Simulation summary

[r²SCAN] LiMn6ZnC2 [Imm2]: largest atomic moment = 3.14 μB, magnetisation = 0.00 T, size of the spin polarisation at Fermi level = 0.0 %, lead of parallel spins over the best other order = -15.8 meV per magnetic atom
[r²SCAN+U] KV3O5 [P21, monoclinic]: largest atomic moment = 1.50 μB, magnetisation = 0.00 T, lead of parallel spins over the best other order = -31 meV per magnetic atom
[r²SCAN+U] Ni2F7 [Imma]: largest atomic moment = 1.27 μB, magnetisation = 0.11 T, size of the spin polarisation at Fermi level = 100 %, lead of parallel spins over the best other order = 9 meV per magnetic atom
[r²SCAN] Sc6RhTe2 [P-62m, hexagonal]: largest atomic moment = 0.10 μB, magnetisation = 0.06 T, size of the spin polarisation at Fermi level = 14 %, lead of parallel spins over the best other order = 2 meV per magnetic atom